Computed values

r²SCAN gives BaBi2Ta2O9 (I4/mmm) a median optical transition energy of 6.848 eV. PBEsol gives Lu2ScAuO6 (P-1) (remark: doubtful: two programs disagree under PBEsol) a median optical transition energy of 7.070 eV. r²SCAN predicts that PbMg2Cl6 (P-31m) (+1.12% shear strain between [1-100] and [11-20]) has a median optical transition energy of 9.758 eV, an energy relative to the unstrained structure of 0.169 meV/atom and a shearing stress (τ) of 0.197 GPa. TPSS predicts that magnesium orthogermanate (Mg2GeO4) (C2/m) has a median optical transition energy of 9.874 eV. r2SCAN+D3(BJ) gives In2S3 (R-3m) a median optical transition energy of 5.409 eV. PBEsol gives Rb2Na2Cu2SbP (Pm) a median optical transition energy of 2.971 eV. PBEsol gives SrBi2HfO6 (R3) a median optical transition energy of 5.902 eV. rev-vdW-DF2 predicts that arsenic trifluoride (AsF3) (Ama2) has a median optical transition energy of 8.712 eV. mTASK predicts that cubic magnesium germanide (+2% uniaxial strain along [001], other dimensions held) has a median optical transition energy of 4.346 eV. PBEsol gives KTaN2 (Fd-3m) a median optical transition energy of 4.181 eV. GW (G0W0 from HSE06) predicts that Li2CdSiS2Se2 (Fmm2) has a median optical transition energy of 8.227 eV. r²SCAN gives La2CdO4 (Cmce) a median optical transition energy of 8.152 eV. r²SCAN gives lead metastannate (PbSnO3) (R3c) a median optical transition energy of 6.921 eV. PBEsol predicts that NaLiHfTeO6 (R3) has a median optical transition energy of 8.770 eV. r²SCAN predicts that ThRhAs (F-43m) has a median optical transition energy of 3.298 eV. LDA gives TaCoSi (F-43m) a median optical transition energy of 3.159 eV. PBEsol gives Sn3CdS4 (P-43m) a median optical transition energy of 3.644 eV. r²SCAN predicts that Fr2NaLiSe2 (P-4m2) (-3% uniaxial strain along [100]) has a median optical transition energy of 5.985 eV, an energy relative to the unstrained structure of 2.792 meV/atom and a uniaxial stress (+ tensile, − compressive) of -0.860 GPa. HSE06+BSE predicts that PbS2O8 (C2/m) has a median optical transition energy of 7.019 eV. r²SCAN predicts that Ga3Al2P4Sb (R3m) (-0.75% biaxial strain in the (11-20) plane) has a median optical transition energy of 4.710 eV, an energy relative to the unstrained structure of 1.424 meV/atom and a mean biaxial stress (tension positive) of -1.315 GPa. PBEsol gives lead titanate (PbTiO3) (R-3c) a median optical transition energy of 5.105 eV. r²SCAN predicts that MgSiO3 post-perovskite (Cmcm) (-3% biaxial strain in the (001) plane, other dimensions held) has a median optical transition energy of 15.23 eV, an energy relative to the unstrained structure of 29.92 meV/atom and a mean biaxial stress (tension positive) of -20.49 GPa. r2SCAN+rVV10 predicts that NaScW2O8 (P-3m1) (on the lattice of NaAlW2O8) has a median optical transition energy of 8.332 eV. TASK gives CsK2TlCl4 (P2/m) (+1.5% biaxial strain in the (010) plane) a median optical transition energy of 12.32 eV. LDA predicts that NaCl-type magnesium telluride has a median optical transition energy of 4.278 eV. PBEsol gives CdZnPbO4 (P2/m) (on the lattice of CdZnSnO4) a median optical transition energy of 5.733 eV. r2SCAN+D3(BJ) predicts that α-selenium dioxide has a median optical transition energy of 7.226 eV. TASK predicts that indium monoselenide (InSe) (Pnnm) has a median optical transition energy of 4.304 eV. r²SCAN predicts that K2SBr3Cl3 (Fmm2) has a median optical transition energy of 3.948 eV. r²SCAN gives PbZn5S4Te2 (R3) a median optical transition energy of 5.334 eV. r2SCAN+rVV10 gives CuSc2AlO5 (P3m1) a median optical transition energy of 7.282 eV. PBEsol gives Hg2Cd2S3Se (Pmm2) a median optical transition energy of 3.186 eV.